Crystal, System, Method, Remark, Shortest Ru–Ru bond length [Å], Length of the longest ruthenium–ruthenium bond [Å], Ru(surface)-Ga(adsorbate) bond distance [Å], Ru(surface)-Cl(adsorbate) bond distance [Å]
bare Ru(0001) surface, "surface Ru atom (bonded to 9 Ru, and to Ga and Cl of the adsorbate; 0.1 Å above the adsorbate-free surface's top heavy atom; one of 3 alike) beside intact adsorbed GaCl3, coverage 0.99 per nm²", r2SCAN+rVV10, "at best metastable, as a reacted form is lower", 2.60, 2.90, 2.55, 2.63